PET-OMAD-S (machine-learned potential) run on defect chalcopyrite HgAl₂S₄ finished: bulk modulus B = 40 GPa